Computed values

formula; space group; case; functional; remark; result
ordered Mg₀.₇₅Hg₀.₂₅Te; P-43m, no. 215; temperature: 300; Boltzmann equation in PBEsol; -; "PBEsol-BTE ⟨κ_lat⟩ at 300 K 2.20 W/(m·K); phonon thermal conductivity κph in the direction where it is lowest, from the Boltzmann equation with the PBEsol functional at 300 K 2.20 W/(m·K); max/min anisotropy ratio of κ_lat at 300 K from Boltzmann transport calculations using the PBEsol functional 1.00; mean frequency-normalised phonon broadening at 300 K from Boltzmann transport with the PBEsol functional 2.04 %; κC/(κP + κC) at T = 300 K (PBEsol phonon BTE) 3.89 %"
Sc₂GeTe₄; C2/m, no. 12; temperature: 300; Boltzmann equation in PBEsol; -; "PBEsol-BTE ⟨κ_lat⟩ at 300 K 1.63 W/(m·K); phonon thermal conductivity κph in the direction where it is lowest, from the Boltzmann equation with the PBEsol functional at 300 K 1.37 W/(m·K); max/min anisotropy ratio of κ_lat at 300 K from Boltzmann transport calculations using the PBEsol functional 1.52; mean frequency-normalised phonon broadening at 300 K from Boltzmann transport with the PBEsol functional 2.90 %; κC/(κP + κC) at T = 300 K (PBEsol phonon BTE) 9.00 %"
Ca3Ge2O7; Cmc21; temperature: 300, grain: 20; Boltzmann equation in PBEsol; -; "PBEsol-BTE ⟨κ_lat⟩ at 300 K 4.79 W/(m·K); phonon thermal conductivity κph in the direction where it is lowest, from the Boltzmann equation with the PBEsol functional at 300 K 4.58 W/(m·K); max/min anisotropy ratio of κ_lat at 300 K from Boltzmann transport calculations using the PBEsol functional 1.11; mean frequency-normalised phonon broadening at 300 K from Boltzmann transport with the PBEsol functional 2.72 %; κC/(κP + κC) at T = 300 K (PBEsol phonon BTE) 18.50 %; mean phonon thermal conductivity κph at 300 K and 20 nm grain size from the Boltzmann transport equation with PBEsol force constants 2.55 W/(m·K)"
Mg₃NiO₄; Pm-3m, no. 221; temperature: 300; Boltzmann equation in PBEsol; without scattering by spins; "PBEsol-BTE ⟨κ_lat⟩ at 300 K 33.49 W/(m·K); phonon thermal conductivity κph in the direction where it is lowest, from the Boltzmann equation with the PBEsol functional at 300 K 33.49 W/(m·K); max/min anisotropy ratio of κ_lat at 300 K from Boltzmann transport calculations using the PBEsol functional 1.00"
CuHg2AlS4; I-4; temperature: 300; Boltzmann equation in PBEsol; -; "PBEsol-BTE ⟨κ_lat⟩ at 300 K 1.22 W/(m·K); phonon thermal conductivity κph in the direction where it is lowest, from the Boltzmann equation with the PBEsol functional at 300 K 1.17 W/(m·K); max/min anisotropy ratio of κ_lat at 300 K from Boltzmann transport calculations using the PBEsol functional 1.06; mean frequency-normalised phonon broadening at 300 K from Boltzmann transport with the PBEsol functional 3.44 %; κC/(κP + κC) at T = 300 K (PBEsol phonon BTE) 7.55 %"
CaSiTeO₆; P312, no. 149; temperature: 300; Boltzmann equation in PBEsol; -; "PBEsol-BTE ⟨κ_lat⟩ at 300 K 11.91 W/(m·K); phonon thermal conductivity κph in the direction where it is lowest, from the Boltzmann equation with the PBEsol functional at 300 K 5.47 W/(m·K); max/min anisotropy ratio of κ_lat at 300 K from Boltzmann transport calculations using the PBEsol functional 2.76; mean frequency-normalised phonon broadening at 300 K from Boltzmann transport with the PBEsol functional 0.93 %; κC/(κP + κC) at T = 300 K (PBEsol phonon BTE) 1.44 %"